* tetragonal Fe4Ir in I4/m, no. 87, (110) surface plane, 13.7 Å thick film: TM (remark: doubtful: it includes the strain energy of another functional's geometry) surface formation energy 3.29 J m⁻²
* trigonal Ta5VC3 in P3m1, no. 156, neutral Vac(Ta) center (site 3 of 5), 36-atom supercell: MS1 electronic density of states near the Fermi level (within about 0.4 eV) 0.421 states/eV per atom
* orthorhombic CdHgOSe in Pca21, no. 29: PBEsol electronic density of states near the Fermi level (within about 0.4 eV) 0.240 states/eV per atom
* tetragonal Cu3PSe4 in I-42m, no. 121, Mo(P) center, 1 out of 5: r2SCAN ΔE_sub -0.50 eV
* rhombohedral Y8SnSb3Te4 in R-3m, no. 166: HISS electronic density of states near the Fermi level (within about 0.4 eV) 0.279 states/eV per atom
* Cs4Au2AsBi in Amm2, Ge substituting for Bi, 1 in 4: r2SCAN+D3(BJ)-ATM total spin magnetic moment of the cell 1 μB, maximum spin magnetic moment on a single atom 0.224 μB
* monoclinic TiAl7 in P2/m, no. 10, neutral N(i) center, 32-atom supercell: HSE06 electronic density of states near the Fermi level (within about 0.4 eV) 0.372 states/eV per atom
* SrS2O in Aea2: r2SCAN (remark: doubtful) harmonic mean of the directional hole effective masses 1.037 m_e
* Sc4TeSe3 in Pmmm, neutral Se-on-Te antisite, 32-atom cell, from the pure elements: r2SCAN formation energy E_f -1.23 eV
* hexagonal Cu5Si in P-62m, no. 189, (10-10) surface plane, 7.6 Å thick film: r2SCAN (remark: doubtful) E_vac − EF 4.46 eV
* tetragonal MoPt6Pd in P4/mmm, no. 123, neutral Pd(Mo) center, 32 atoms per supercell, pure elements as reference: r2SCAN+SOC (remark: doubtful: it includes the strain energy of another functional's geometry) formation energy E_f 0.86 eV
* triclinic Rb2ZnP2Se6 in P-1, no. 2, Sb(Se) center (site 5 of 6), 1 out of 24: PBEsol ΔE_sub 1.69 eV
* trigonal Ta2Mo in P-3m1, no. 164, Nb(Ta) center (next to 6 Mo and 2 Ta), 1 out of 24: HSE06 electronic density of states near the Fermi level (within about 0.4 eV) 0.787 states/eV per atom
* orthorhombic MgNb2S4 in Pnnm, no. 58: r2SCAN+SOC (remark: doubtful) average electron effective mass 0.59 m_e
* tetragonal AgCuAl2Te4 in I-42m, no. 121, (100) surface plane, 15.2 Å thick film: PBEsol EA 4.55 eV
* ScSe2, Ti(Sc) center in a sheet, 1 out of 12: HSE06 ionization potential 6.02 eV
* rhombohedral Ag4GeSb3Te8 in R-3m, no. 166, P(Te) center (next to 3 Ag and 3 Sb), 1 out of 16: r2SCAN+SOC (remark: doubtful: it includes the strain energy of another functional's geometry) ΔE_sub 0.68 eV
* tetragonal Ti2Ni2Sn in P42/mnm, no. 136, neutral V(Sn) center, 40-atom supercell: HSE12s electronic density of states near the Fermi level (within about 0.4 eV) 0.460 states/eV per atom
* monoclinic La4Sb3O4 in C2, no. 5, neutral V(La) center (site 2 of 3), 33-atom supercell: PBEsol mean radial shift ⟨Δr⟩ of the defect's first neighbours (negative if inward) 0.321 Å, maximum change in position of a host atom 0.754 Å
* monoclinic Ba3Ag2Sn2 in C2/m, no. 12, (010) surface plane, 12.4 Å thick film: MACE-MPA-0 (machine-learned potential) surface formation energy 0.51 J m⁻²
* PtPd6Ag in P4/mmm, neutral Pt-on-Pd antisite (next to 2 Ag, 8 Pd and 2 Pt), 32-atom cell: r2SCAN mean radial shift ⟨Δr⟩ of the defect's first neighbours (negative if inward) -0.001 Å, maximum change in position of a host atom 0.014 Å
* CdIn2SnO6 in R3, neutral O vacancy (site 1 of 2), 30-atom cell, from the pure elements: PBEsol formation energy E_f 3.62 eV
* trigonal MgLaSn in P31m, no. 157: PBEsol electronic density of states near the Fermi level (within about 0.4 eV) 0.778 states/eV per atom
* CaIrB in C2/m, (110) surface, 10.9 Å film: PBEsol electronic density of states near the Fermi level (within about 0.2 eV) 0.322 states/eV per atom
* Sc6MnAs2, (10-10)-oriented slab, ~12 Å thick, indexed on the ordered crystal's axes, outermost Sc replaced by La: HSE03 electronic density of states near the Fermi level (within about 0.2 eV) 0.429 states/eV per atom, spin polarisation near the Fermi level 15.59 %, maximum spin magnetic moment on a single atom 3.393 μB
* orthorhombic Ca2ZrO4 in Pbam, no. 55, (100) surface plane, 8.5 Å thick film: r2SCAN computed direct band gap 2.904 eV
* rhombohedral FeCuO3 in R-3, no. 148, (0001) surface plane, 4.5 Å thick film: PBEsol (remark: not the ground state) maximum spin magnetic moment on a single atom 1.910 μB
* tetragonal TaIrRhZn in I-4m2, no. 119, neutral Ta(Zn) center, 32-atom supercell: r2SCAN mean radial shift ⟨Δr⟩ of the defect's first neighbours (negative if inward) 0.022 Å, maximum change in position of a host atom 0.050 Å
* rhombohedral RhPt2Al4 in R-3m, no. 166, (10-11) surface plane, 10.8 Å thick film: HSE12s E_vac − EF 3.99 eV
* hexagonal Nb4AlC2As in P-6m2, no. 187, (11-20) surface plane, 8.0 Å thick film: r2SCAN+D3(BJ) electronic density of states near the Fermi level (within about 0.2 eV) 0.619 states/eV per atom
* tetragonal ordered Hf0.5Zr0.5CoNiZn in P-4m2, no. 115: r2SCAN electronic density of states near the Fermi level (within about 0.4 eV) 0.687 states/eV per atom, formation energy referenced to the F-43m phases of ZrCoNiZn and HfCoNiZn 0.445 meV atom⁻¹
* tetragonal Cs2MgSnS4 in I-42m, no. 121: r2SCAN+rVV10 V/N 29.3 Å³ per atom